Simulation summary

A neutral Pt antisite on the Ge site (site 1 of 3) in AgPt3Ca2Ge4 (P-4m2, no. 115) (30-atom simulation cell) was studied in r2SCAN+SOC, where its density of states within about 0.4 eV of the Fermi level equals 0.448 states/eV per atom.
Within HSEsol, a neutral vacancy on the Ni sublattice in Ni2PdIrSi2 (P4mm, no. 99) (24-atom simulation cell) is found to have a density of states within about 0.4 eV of the Fermi level of 0.285 states/eV per atom.
Within BEEF-vdW, substitutional Cd in fcc Fe (1-in-27 replacement) is found to have a density of states within about 0.4 eV of the Fermi level of 1.145 states/eV per atom, a spin polarisation near the Fermi level of -67.17 %, a net spin moment of the cell of 67.51 μB and a largest spin moment on one atom of 2.639 μB.
Within DFT-r2SCAN, In substituting for Ta in rock-salt TaC (Fm-3m) (1 in 27) is found to have a density of states within about 0.4 eV of the Fermi level of 0.270 states/eV per atom.
Within DFT-r2SCAN, Ge-site Ga in NiRuGe4 (I4/mcm, no. 140) (x_Ga = 3.12%) is found to have a density of states within about 0.4 eV of the Fermi level of 0.392 states/eV per atom.
Cu-site Ni (site 3 of 5) in Cu12Pt3Rh (P4/mmm, no. 123) (x_Ni = 8.33%) was studied in TPSS, where its density of states within about 0.4 eV of the Fermi level equals 0.755 states/eV per atom.
Cu-site Mn in Cu3Au (P63/mmc, no. 194) (1-in-18 replacement) was studied in r2SCAN+rVV10 (remark: doubtful), where its density of states within about 0.4 eV of the Fermi level equals 0.328 states/eV per atom.
Within DFT-PBEsol, Ag substituting for Rh in Ir2RhGa4 (I4/mmm) (1 in 4) is found to have a density of states within about 0.4 eV of the Fermi level of 0.439 states/eV per atom.
Within DFT-PBEsol, Cu4YCa2Ge4 (C2/m, no. 12) is found to have a density of states within about 0.4 eV of the Fermi level of 0.408 states/eV per atom.
Within DFT-PBEsol, AlGa3La3 (P-1, no. 2) is found to have a density of states within about 0.4 eV of the Fermi level of 0.635 states/eV per atom.
A neutral vacancy on the N sublattice (site 4 of 5) in Cr3Ti3CN5 (P3m1, no. 156) (48-atom simulation cell) was studied in DFT-r2SCAN (remark: not the ground state), where its density of states within about 0.4 eV of the Fermi level equals 0.362 states/eV per atom, its spin polarisation near the Fermi level equals 28.38 %, its net spin moment of the cell equals 33.08 μB and its largest spin moment on one atom equals 2.602 μB.
Within DFT-HSE06, V substituting for Nb in Nb3S4 (P63/m) (1 in 12) is found to have a density of states within about 0.4 eV of the Fermi level of 0.308 states/eV per atom.
Zn-site Cd in Zn2Pd8P (P4/mmm, no. 123) (1-in-8 replacement) was studied in r2SCAN+D3(BJ), where its density of states within about 0.4 eV of the Fermi level equals 0.611 states/eV per atom.
Within GFN1-xTB (tight binding), Nb-site Sb (8-fold site) in Nb5Se2 (I4/mmm, no. 139) (1-in-25 replacement) is found to have a density of states within about 0.4 eV of the Fermi level of 1.647 states/eV per atom.
Ni substituting for Nb (12-fold site) in Nb2B3 (Cmcm) (25% Ni) was studied in optB88-vdW, where its density of states within about 0.4 eV of the Fermi level equals 0.382 states/eV per atom.
Within DFT-PBEsol, Pd substituting for Pt in Pt2Cu2Al (R-3m) (1 in 14) is found to have a density of states within about 0.4 eV of the Fermi level of 0.587 states/eV per atom.